BaAg2Ga (R-3m) | PET-OMAD-S (machine-learned potential) | bulk modulus B0 44 GPa
C26H8Br2F14N2O4 (P-1, no. 2) | evGW0@r2SCAN | calculated lowest direct bandgap 3.949 eV
CoTiRhSe4 (cobalt titanium rhodium selenide) (Cm, no. 8) | BEEF-vdW | magnetic moment 0.28 Bohr magnetons per atom
VCo3 (I4/mmm), on the lattice of VPd3 | DFT-LDA (remark: doubtful) | density of electronic states g(E) within roughly 0.2 eV on either side of the Fermi level 1.519 states/eV per atom | mean magnitude of the group velocity on the Fermi surface 2.111 10⁵ m/s | near-EF spin polarization -66.57 % | largest atomic spin magnetic moment 1.400 μB
La3SnN2 (I4/mmm), at 1 GPa | AM05 | volume per atom 24.0 Å³ per atom
Ti2FeIr2PdZnGa (I212121), -1.2% uniaxial strain along [100] | vdW-DF2 | magnetic moment 0.04 Bohr magnetons per atom
Mg-Sm-Pd-In compound MgSmPd4In2 (R-3m, no. 166) | MACE-MPA-0 (machine-learned potential) | volume per atom 18.8 Å³ per atom
Mg2Zn3Se4Te (Imm2) | HSE06 hybrid DFT | calculated lowest direct bandgap 2.302 eV
Zr-Nb-Cu-Sn compound ZrNbCu2Sn4 (Cm, no. 8), under an applied pressure of 4 GPa | DFT (PBEsol) | volume per atom 18.3 Å³ per atom
ThSnSe3 (thorium tin selenide) (P21/m, no. 11) | HSE06 hybrid DFT | calculated VBM–CBM gap 1.37 eV
marcasite FeTe2 (Pnnm) | MACE-MPA-0 (machine-learned potential) | min. optical phonon freq. at Γ (imag. as negative) 91.07 cm⁻¹
CSe2 (P42/mnm) | r2SCAN+rVV10 | crystallographic density Dx 3.151 g/cm³ | avg. NN distance rNN 1.691 angstrom | a-axis lattice constant 5.522 angstrom | c lattice constant 5.875 angstrom | minimum C–neighbor distance d_min 1.691 angstrom
Ca4H6BrCl (C2/m), +1.5% uniaxial strain along [010] | SevenNet-0 (machine-learned potential) | total energy per atom referenced to zero strain 0.462 meV per atom | uniaxial stress (tension positive) 0.634 GPa
C10H9N3 (P-1), at 2 GPa | rVV10 | harmonic mean of the directional hole effective masses 2.364 m_0
Re-Ru compound ReRu3 (P63/mmc, no. 194) | PBEsol+DMFT | long-time d-shell moment in the paramagnet (maximum over sites) 0.077 μB | highest instantaneous on-site magnetic moment of the d electrons 1.550 μB | QP mass enhancement 1.131
Ga2SeSTe (Cc, no. 9) | r2SCAN meta-GGA | strong-absorption edge at α = 10 × 10⁴ cm⁻¹ 2.884 eV | R at 589 nm 23.56 % | refractive index n (λ = 589 nm) 2.886 | extinction coefficient k at 589 nm 0.000 | refractive index n (λ = 193 nm) 1.992 | extinction coefficient k at 193 nm 1.982
NbZnNO (P4/nmm, no. 129) | DFT (PBEsol) | formation enthalpy -0.76 eV atom⁻¹
NiVO4 (nickel vanadium oxide) (Imma, no. 74) | CHGNet 0.3.0 (machine-learned potential) | bulk modulus B0 81 GPa
Ti-Ta-Ir-Co compound TiTaIrCo5 (Pmm2, no. 25) | OFR2 (remark: doubtful: it includes the strain energy of another functional's geometry) | formation enthalpy -0.33 eV atom⁻¹
MgCd3S3Se (Pmmm, no. 47), -0.75% equibiaxial strain in (100) | optB88-vdW | density of electronic states g(E) within roughly 0.2 eV on either side of the Fermi level 0.136 states/eV per atom | total energy per atom referenced to zero strain 0.944 meV per atom | direction-averaged in-plane stress σip (positive for tension) -0.994 GPa
BaSrAl4Te4Se4 (C222, no. 21) | DFT (PBEsol) | formation enthalpy -1.03 eV atom⁻¹
Ca-Pt-Al-Sn compound CaPt2AlSn (P4/nmm, no. 129), [110] axis strained uniaxially by -2% | WC | calculated VBM–CBM gap 0.00 eV
NaPbLaBr6 (sodium lead lanthanum bromide) (P3, no. 143) | r2SCAN meta-GGA | formation enthalpy -1.90 eV atom⁻¹
ZrCoNi6 (P4/mmm) | r2SCAN+rVV10 | formation enthalpy -0.14 eV atom⁻¹
CdZnPbO4 (cadmium zinc lead oxide) (P2/m, no. 10) | WC | calculated VBM–CBM gap 0.00 eV
rutile vanadium dioxide | r2SCAN meta-GGA | density of electronic states g(E) within roughly 0.2 eV on either side of the Fermi level 0.457 states/eV per atom | near-EF spin polarization 100 % | largest atomic spin magnetic moment 1.118 μB | relative energy (fluorite-type polymorph taken as zero) -320.4 meV per atom
WMoS3Te, free-standing 2D crystal, strained +3.2% along both in-plane axes | optB88-vdW | calculated lowest direct bandgap 1.187 eV
CuAl3As2Te2 (P-4m2, no. 115) | DD-RSH-CAM | calculated VBM–CBM gap 1.72 eV
MgV3N (Pm-3m) | TPSS (remark: doubtful) | formation enthalpy -0.33 eV atom⁻¹
Ti-Mo-Al compound TiMo2Al2 (P4/mbm, no. 127), -3.6% equibiaxial strain in (110) | HSEsol | calculated VBM–CBM gap 0.00 eV
Fe-Co-Pd compound FeCoPd6 (P4/mmm, no. 123), under an applied pressure of 2.5 GPa | HSE06 hybrid DFT | magnetic moment 0.98 Bohr magnetons per atom
HfZrTiSe6 (hafnium zirconium titanium selenide) (Cm, no. 8) | r2SCAN+D3(BJ) | formation enthalpy -1.47 eV atom⁻¹